Q: What does ωB97M-V//ωB97X-D3(BJ) give for the process IrOF2(g) + e⁻ → IrOF(g) + F⁺(g) + 2e⁻ (remark: not checked against measurements; unsure, as CCSD(T) disagrees)?
A: The thermochemical onset at 0 K is 20.70 eV.

Q: What does PBE0-D3(BJ) give for gaseous NbBr5?
A: The shortest Nb–Br bond distance between the central atom and a ligand is 2.417 Å, the longest Nb-Br bond length, centre to ligand is 2.469 Å, the intrinsic atomic orbital (IAO) charge of the central Nb atom is 1.08 e and the QTAIM charge on the central Nb is 2.16 e.

Q: What does HSE06 (relaxed in HSE06) + transition-state theory with r2SCAN prefactors give for interstitial hydrogen in amorphous indium zinc oxide (In:Zn = 1:5) (model 2 (150 atoms/cell)) (remark: a learned potential made the glass; the activation energy is too high, to judge by measurements)?
A: The log10 of the defect diffusion coefficient in cm²/s for charge state +1 at 100 °C is -18.2, the log10 of the defect diffusion coefficient in cm²/s for charge state +1 at 200 °C is -14.6, the log10 of the defect diffusion coefficient in cm²/s for charge state +1 at 300 °C is -12.3 and the log10 of the defect diffusion coefficient in cm²/s for charge state +1 at 400 °C is -10.7.

Task: estimate the HSE06 ΔSCF on r2SCAN+rVV10 geometries result for a Hf atom (bonded to 4 Br, and to 2 O of the surface) of intact adsorbed HfBr4 on SiO2(101) (α-cristobalite, single SiOH: 4.9 nm⁻²) (coverage = 0.61/nm2) (remark: not checked against measurements; less sure for a transition metal in a compound).
Answer: ΔBE(Hf 4f7/2) vs. gas-phase HfBr4 (reference Hf bonded to 4 Br) -0.73 eV

Q: What does transition-state theory on optB88-vdW//r2SCAN+rVV10 give for MoCl5 adsorbed on a full inhibitor layer of 1-octanethiol (bound by OctSH → C8H17S* + ½ H2; 5.9 per nm²) on Mo (110), bare (1.54 nm² periodic slab, gas held at 10 Pa) (remark: not checked against measurements; the adsorbed precursor is ionized, so this holds only at about one per cell; with estimated vibrations)?
A: The log10(equilibrium coverage) of the molecularly adsorbed species at 400 °C, as a fraction of sites and with reactions neglected is -4.9.

Q: What does harmonic transition-state theory on RPBE//rev-vdW-DF2 give for the reaction NH3* + Br* → NH2* + HBr* on N-terminated ε-TaN(10-11) (remark: probably too high; only an estimate, as no saddle converged)?
A: The base-10 logarithm of the per-site forward rate constant in s⁻¹ at 200 °C and unit coverages is -5.5, the base-10 logarithm of the per-site forward rate constant in s⁻¹ at 300 °C and unit coverages is -2.0, the base-10 logarithm of the per-site forward rate constant in s⁻¹ at 400 °C and unit coverages is 0.4 and the common logarithm of the rate constant of the back reaction in s⁻¹ per site, at 300 °C and unit coverages is 11.3.

Q: What does harmonic transition-state theory on RPBE//rev-vdW-DF2 give for the reaction SiCl2OC(CH3)(CHC(CH3)(O))* → SiClOC(CH3)(CHC(CH3)(O))* + Cl* on Si-terminated IrSi(011) (axes b < a < c)?
A: The decadic logarithm of the forward rate coefficient in s⁻¹ at 200 °C is 10.4, the decadic logarithm of the forward rate coefficient in s⁻¹ at 300 °C is 10.8, the decadic logarithm of the forward rate coefficient in s⁻¹ at 400 °C is 11.1 and the common logarithm of the rate constant of the back reaction in s⁻¹ per site, at 300 °C and unit coverages is 1.6.

Task: estimate the rev-vdW-DF2//r2SCAN+rVV10 result for the etch step (*Si)(*SiF)2SiF + HF(g) → (*SiF)2SiF2 + *SiH (HF breaking the Si-Si back bond) on F/Si(110) at a coverage of one F on every top-layer Si atom (A_cell = 1.25 nm²) (remark: r2SCAN+rVV10 missed its lab check on barriers).
Answer: activation energy from the adsorbed state 1.57 eV, transition-state energy relative to the separated reactants 1.36 eV, reverse activation barrier 2.10 eV and overall energy barrier (largest rise from any state to a later one) 1.57 eV

Task: estimate the HSE06 on r2SCAN geometries result for an O atom (bonded to 3 Ga; 2.81 Å from the defect) at interstitial H (charge -1; as H on metal; nearest metals Ga at 1.5 Å, Ga at 3.6 Å, Ga at 3.6 Å and Zn at 3.9 Å) in low-density non-crystalline InGaZnO4 (mass density 4.75 g/cm³) (remark: such values missed their lab check; a learned potential made the glass; usually not the lowest form at this charge).
Answer: C_Q(¹⁷O) 5.73 MHz

Task: estimate the r2SCAN+rVV10//rev-vdW-DF2 result for loss of one H atom from adsorbed CH2NH2 to the surface, forming CH2NH* and H*, on Si-terminated NiSi2(111) (remark: the same calculation in rev-vdW-DF2 missed its lab check).
Answer: activation barrier relative to the adsorbed reactant 1.10 eV

Q: What does B2GP-PLYP-D3(BJ)//ωB97X-D3(BJ) give for gaseous Ru(CO)(CNMe) (name: carbonyl(methyl isocyanide)ruthenium) (remark: a ground state's spin is unsure)?
A: The singlet–triplet electronic energy gap (ET − ES) is 0.36 eV.

Task: estimate the HSE06 result for monoclinic P21/c HfO2 co-doped with Al (6.25%) and Ta (6.25%) on the cation sublattice (fully relaxed Hf28Al2Ta2O64 supercell, one special quasi-random structure) (remark: not checked against measurements).
Answer: shortest pseudocubic lattice parameter 5.096 Å, intermediate edge length of the pseudocubic cell 5.121 Å and pseudocubic long-axis length 5.300 Å